Formula; Symmetry; System; Theory; Remark; Result
α-trisilicon tetranitride; -; Znᵢ; DD-RSH-CAM; -; "zero phonon line (electron capture at charge +2) 3.79 eV; relaxation energy (electron capture at charge +2) 1.04 eV; mean phonon energy (electron capture at charge +2) 69 meV; lower bound on the Huang Rhys factor (electron capture at charge +2) 15.1; classical barrier to nonradiative capture (electron capture at charge +2) 1.82 eV; emission peak if radiative (electron capture at charge +2) 2.75 eV"
SrSbS2F; P-1; Li on Sr's site, site 2i at 0.23 0.48 0.11; r²SCAN+rVV10 with HSE06 band edges; further charges may be stable; emission width at 300 K (electron capture at charge 0) 0.47 eV
In₂ZnCu₂S₅; Cm; Cu_Zn, optimal growth conditions for forming the defect; r²SCAN with HSE06 band edges; -; formation energy with Fermi level in mid gap -0.04 eV
diamond cubic Si; Fd-3m; As on Si's site next to interstitial Cl; HSE06; -; "net spin moment (charge +2) 0 μB; net spin moment (charge 0) 0 μB"
SnPtSe₄; P2/m; -; r²SCAN+rVV10; -; calculated least direct gap with spin-orbit coupling 0.88 eV
AlGa₃O₆ (101̄1) surface; R3̄; outermost layer AlO, subsurface O; r2SCAN; -; "outer atoms move out from slab middle (Al) -0.41 Å; outer atoms move out from slab middle (O) -0.07 Å"
InY₃O₆ (213̄4) surface; R3̄; outermost layer Y₂O₂, subsurface O; r2SCAN; -; "filled surface states above valence top 0.84 eV; empty surface states below conduction bottom 0.64 eV; tensile surface stress averaged over directions 0.3 N/m"
3R-ScAgO₂ (011̄2) surface; -; outermost layer O, subsurface AgSc, from the bulk band edges; HSE06; -; electron affinity 2.63 eV
theta-copper dialuminide; I4/mcm; dilute Rh impurity; r2SCAN; it replaces Cu; "heat of solution at saturation 0.95 eV; change of volume 3.3 Å³ per solute atom; strongest binding with a neighbouring vacancy 0.07 eV"
InZnGd (101̄2) surface; P6₃/mmc; outermost layer ZnIn, subsurface 2 Gd; r2SCAN; -; moment within spheres of topmost atoms (Gd) 7.21 μB
ferroelectric orthorhombic hafnium(IV) oxide; -; Pᵢ, optimal growth conditions for forming the defect; r²SCAN with HSE06 band edges; -; "formation energy with Fermi level at valence band top (charge +5) -8.88 eV; formation energy with Fermi level at valence band top (charge +3) -4.25 eV; formation energy with Fermi level at valence band top (charge +2) -0.07 eV; formation energy with Fermi level at valence band top (charge +1) 2.62 eV; formation energy with Fermi level at valence band top (charge 0) 6.76 eV; formation energy with Fermi level at valence band top (charge -1) 10.07 eV"
Ca₄As₂S (101) surface; I4̄2d; outermost layer a half-occupied layer of As, subsurface CaS, from the bulk band edges; r2SCAN; -; electron affinity 2.03 eV
MoLa₆O₁₂; R3̄; F_O, site (0.04, 0.18, 0.89), multiplicity 18, Wyckoff letter f; r²SCAN with HSE06 band edges; further charges may be stable; "zero phonon line (hole capture at charge 0) 2.66 eV; relaxation energy (hole capture at charge 0) 0.96 eV; mean phonon energy (hole capture at charge 0) 66 meV; lower bound on the Huang Rhys factor (hole capture at charge 0) 14.7; classical barrier to nonradiative capture (hole capture at charge 0) 0.75 eV; emission peak if radiative (hole capture at charge 0) 1.70 eV"
stannite CZSiS; -; P_Si; HSE06; -; "transition level above valence band (+1/0) 1.70 eV; transition level below conduction band (+1/0) 0.84 eV; transition level above valence band (0/-1) 1.88 eV; transition level below conduction band (0/-1) 0.66 eV"
BaSr3S4; P4/mmm; (001) surface, ending in SrS over SrS and SrS, from the bulk band edges; r²SCAN+rVV10; -; electron affinity 2.20 eV
δ′-strontium metasilicate; -; V_O, Wyckoff 4e, x = 0.4, y = 0.63, z = 0.55; r²SCAN with HSE06 band edges; further charges may be stable; "transition level above valence band (+2/0) 3.55 eV; transition level below conduction band (+2/0) 2.96 eV"
Ni₃Y₂Si₅ (101) surface; Ibam; outermost layer Ni, subsurface Si; r2SCAN; -; surface energy 1.48 J/m2
KOH·4H₂O (100) surface; P2₁/c; outermost layer H, subsurface OH₂, from the bulk band edges; r²SCAN+rVV10; -; electron affinity 0.37 eV
ReBa₂LiN₄ (001) surface; P2₁/m; outermost layer Ba, subsurface LiN; r2SCAN; -; "filled surface states above valence top 0.14 eV; tensile surface stress averaged over directions -0.4 N/m"
AlSiP3; Pnma; (001) surface, ending in 2 P over P, from the bulk band edges; HSE06; -; ionization potential 5.36 eV
Sc₆S₅ (131) surface; C2/m; outermost layer Sc₆S₅, subsurface Sc₆S₅; r2SCAN; -; work function 2.81 eV
wurtzite-derived zinc silicon nitride; -; V_Si; r²SCAN with HSE06 band edges; further charges may be stable; unpaired electrons (charge -4) 0.00
InHgAsSe; R3m; -; r²SCAN+rVV10; -; calculated band gap 0.00 eV
Ni2In-type NiMnGe (101̄0) surface; -; outermost layer a half-occupied layer of Mn, subsurface NiGe; r2SCAN; -; work function 4.27 eV